Computed values

According to HSE06@PBE, Sn2S3O12 [R-3, No. 148] (-2% (0001) biaxial strain) has a calculated energy band gap of 4.32 eV.
According to PBE+U, LiMnMo2O8 [C2/c, No. 15] has an E_form of -2.09 eV/atom.